{"formula": "NH4SCN", "sg": "P21/c", "xc": "r²SCAN+rVV10", "per-atom electron population of the occupied C(2p) states": 2.1, "VBM-referenced center of mass of the occupied C 2p partial DOS [eV]": -3.74, "per-atom electron population of the occupied H(1s) states": 0.5, "VBM-referenced center of mass of the occupied H 1s partial DOS [eV]": -8.07, "per-atom electron population of the occupied N(2p) states": 4.0, "VBM-referenced center of mass of the occupied N 2p partial DOS [eV]": -5.77}
{"formula": "C30H20Cl2", "sg": "P-1", "xc": "r²SCAN+rVV10", "per-atom electron population of the occupied C(2p) states": 3.1, "per-atom electron population of the occupied H(1s) states": 0.7, "VBM-referenced center of mass of the occupied H 1s partial DOS [eV]": -6.52, "per-atom electron population of the occupied Cl(3p) states": 5.1, "VBM-referenced center of mass of the occupied Cl 3p partial DOS [eV]": -4.16}
{"formula": "Tl5YCl8", "sg": "C2", "xc": "r²SCAN+rVV10", "per-atom electron population of the occupied Tl(6s) states": 1.9, "VBM-referenced center of mass of the occupied Tl 6s partial DOS [eV]": -3.10, "per-atom electron population of the occupied Tl(6p) states": 0.8, "per-atom electron population of the occupied Y(4d) states": 1.6, "per-atom electron population of the occupied Cl(3p) states": 5.4, "VBM-referenced center of mass of the occupied Cl 3p partial DOS [eV]": -2.00}
{"formula": "Ba2Ge", "sg": "Fm-3m", "xc": "r²SCAN", "per-atom electron population of the occupied Ba(5p) states": 6.0, "VBM-referenced center of mass of the occupied Ba 5p partial DOS [eV]": -14.10, "per-atom electron population of the occupied Ge(4s) states": 1.7, "VBM-referenced center of mass of the occupied Ge 4s partial DOS [eV]": -7.00, "per-atom electron population of the occupied Ge(4p) states": 4.4, "VBM-referenced center of mass of the occupied Ge 4p partial DOS [eV]": -0.84}
{"formula": "CaNiGaSi", "sg": "#160", "xc": "r²SCAN", "per-atom electron population of the occupied Ni(3d) states": 8.9, "EF-referenced center of mass of the occupied Ni 3d partial DOS [eV]": -2.19, "per-atom electron population of the occupied Ga(4s) states": 1.3, "EF-referenced center of mass of the occupied Ga 4s partial DOS [eV]": -6.22, "per-atom electron population of the occupied Ga(4p) states": 2.5, "EF-referenced center of mass of the occupied Ga 4p partial DOS [eV]": -3.03}
{"formula": "CaLaAgSi3", "sg": "#69", "xc": "r²SCAN", "per-atom electron population of the occupied Si(3p) states": 3.1, "EF-referenced center of mass of the occupied Si 3p partial DOS [eV]": -3.29}
{"formula": "lithium decahydrodecaborate (Li2B10H10)", "sg": "#181", "xc": "r²SCAN", "per-atom electron population of the occupied B(2p) states": 2.5, "VBM-referenced center of mass of the occupied B 2p partial DOS [eV]": -2.95, "per-atom electron population of the occupied H(1s) states": 1.0, "VBM-referenced center of mass of the occupied H 1s partial DOS [eV]": -3.50}
{"formula": "Cu2HfCl6", "sg": "#15", "xc": "r²SCAN+rVV10", "per-atom electron population of the occupied Cu(3d) states": 9.8, "VBM-referenced center of mass of the occupied Cu 3d partial DOS [eV]": -1.08, "per-atom electron population of the occupied Hf(5d) states": 2.4, "per-atom electron population of the occupied Cl(3p) states": 5.4, "VBM-referenced center of mass of the occupied Cl 3p partial DOS [eV]": -4.02}
{"formula": "Sr2InSn3", "sg": "#8", "xc": "r²SCAN", "per-atom electron population of the occupied In(5s) states": 1.4, "EF-referenced center of mass of the occupied In 5s partial DOS [eV]": -5.47, "per-atom electron population of the occupied In(5p) states": 2.3, "EF-referenced center of mass of the occupied In 5p partial DOS [eV]": -2.86, "per-atom electron population of the occupied Sn(5s) states": 1.6, "EF-referenced center of mass of the occupied Sn 5s partial DOS [eV]": -7.31}
{"formula": "Y5Ru4Si14", "sg": "#14", "xc": "r²SCAN", "per-atom electron population of the occupied Y(4d) states": 2.2, "EF-referenced center of mass of the occupied Y 4d partial DOS [eV]": -2.81, "per-atom electron population of the occupied Ru(4d) states": 7.5, "EF-referenced center of mass of the occupied Ru 4d partial DOS [eV]": -2.80, "per-atom electron population of the occupied Si(3p) states": 2.8, "EF-referenced center of mass of the occupied Si 3p partial DOS [eV]": -3.47}
{"formula": "Ba2LaIrO6", "sg": "#84", "xc": "r²SCAN", "per-atom electron population of the occupied Ba(5p) states": 5.9, "VBM-referenced center of mass of the occupied Ba 5p partial DOS [eV]": -12.40, "per-atom electron population of the occupied La(5d) states": 1.3, "VBM-referenced center of mass of the occupied La 5d partial DOS [eV]": -3.62, "per-atom electron population of the occupied La(4f) states": 0.3, "VBM-referenced center of mass of the occupied La 4f partial DOS [eV]": -2.74}
{"formula": "Ni8As2P", "sg": "#71", "xc": "r²SCAN", "per-atom electron population of the occupied P(3p) states": 3.8, "EF-referenced center of mass of the occupied P 3p partial DOS [eV]": -6.07}
{"formula": "marcasite ferrous disulfide", "xc": "r²SCAN", "per-atom electron population of the occupied Fe(3d) states": 6.9, "VBM-referenced center of mass of the occupied Fe 3d partial DOS [eV]": -1.48, "per-atom electron population of the occupied S(3p) states": 4.3, "VBM-referenced center of mass of the occupied S 3p partial DOS [eV]": -4.76}
{"formula": "La6Co2Rh", "sg": "#162", "xc": "r²SCAN+rVV10", "per-atom electron population of the occupied Rh(4d) states": 8.3, "EF-referenced center of mass of the occupied Rh 4d partial DOS [eV]": -2.92}
{"formula": "SrLaI5", "sg": "#11", "xc": "r²SCAN+rVV10", "per-atom electron population of the occupied La(5d) states": 1.8, "per-atom electron population of the occupied La(4f) states": 0.2, "VBM-referenced center of mass of the occupied La 4f partial DOS [eV]": -1.24, "per-atom electron population of the occupied I(5p) states": 5.5, "VBM-referenced center of mass of the occupied I 5p partial DOS [eV]": -1.43}
{"formula": "ScMg2Rh2", "sg": "Cmmm", "xc": "r²SCAN", "per-atom electron population of the occupied Sc(3d) states": 1.8, "EF-referenced center of mass of the occupied Sc 3d partial DOS [eV]": -2.43, "per-atom electron population of the occupied Rh(4d) states": 8.7, "EF-referenced center of mass of the occupied Rh 4d partial DOS [eV]": -2.35}
{"formula": "NbNi6Cu", "sg": "#187", "xc": "r²SCAN", "per-atom electron population of the occupied Nb(4d) states": 4.4, "EF-referenced center of mass of the occupied Nb 4d partial DOS [eV]": -3.40, "per-atom electron population of the occupied Ni(3d) states": 8.9, "EF-referenced center of mass of the occupied Ni 3d partial DOS [eV]": -1.89, "per-atom electron population of the occupied Cu(3d) states": 9.7, "EF-referenced center of mass of the occupied Cu 3d partial DOS [eV]": -2.83}
{"formula": "Pb2Te3", "sg": "#15", "xc": "r²SCAN+rVV10", "per-atom electron population of the occupied Pb(6s) states": 1.9, "VBM-referenced center of mass of the occupied Pb 6s partial DOS [eV]": -7.87, "per-atom electron population of the occupied Pb(6p) states": 1.8, "per-atom electron population of the occupied Te(5s) states": 1.8, "VBM-referenced center of mass of the occupied Te 5s partial DOS [eV]": -10.95, "per-atom electron population of the occupied Te(5p) states": 4.3}
{"formula": "La5Ni2Al", "sg": "#140", "xc": "r²SCAN", "per-atom electron population of the occupied La(5d) states": 2.3, "EF-referenced center of mass of the occupied La 5d partial DOS [eV]": -1.51, "per-atom electron population of the occupied La(4f) states": 0.2, "EF-referenced center of mass of the occupied La 4f partial DOS [eV]": -1.17, "per-atom electron population of the occupied Ni(3d) states": 8.8, "EF-referenced center of mass of the occupied Ni 3d partial DOS [eV]": -1.91}
{"formula": "CaAuGa3", "sg": "Cmcm", "xc": "r²SCAN", "per-atom electron population of the occupied Au(5d) states": 9.6, "EF-referenced center of mass of the occupied Au 5d partial DOS [eV]": -5.34, "per-atom electron population of the occupied Ga(4s) states": 1.2, "EF-referenced center of mass of the occupied Ga 4s partial DOS [eV]": -6.46, "per-atom electron population of the occupied Ga(4p) states": 2.4, "EF-referenced center of mass of the occupied Ga 4p partial DOS [eV]": -3.47}
{"formula": "TmNiSn", "sg": "#62", "xc": "r²SCAN", "per-atom electron population of the occupied Tm(5d) states": 2.2, "EF-referenced center of mass of the occupied Tm 5d partial DOS [eV]": -2.50, "per-atom electron population of the occupied Ni(3d) states": 8.9, "EF-referenced center of mass of the occupied Ni 3d partial DOS [eV]": -1.78, "per-atom electron population of the occupied Sn(5s) states": 1.3, "EF-referenced center of mass of the occupied Sn 5s partial DOS [eV]": -8.00}
{"formula": "Sr4InS5", "sg": "#79", "xc": "r²SCAN+rVV10", "per-atom electron population of the occupied In(5s) states": 1.4, "EF-referenced center of mass of the occupied In 5s partial DOS [eV]": -4.23, "per-atom electron population of the occupied In(5p) states": 1.4, "per-atom electron population of the occupied S(3p) states": 5.2, "EF-referenced center of mass of the occupied S 3p partial DOS [eV]": -2.76}
{"formula": "SrCaO2", "sg": "#123", "xc": "r²SCAN", "per-atom electron population of the occupied O(2p) states": 5.4, "VBM-referenced center of mass of the occupied O 2p partial DOS [eV]": -1.00}
{"formula": "Sr2CuZnGa2", "sg": "#72", "xc": "r²SCAN", "per-atom electron population of the occupied Ga(4p) states": 3.2, "EF-referenced center of mass of the occupied Ga 4p partial DOS [eV]": -1.78}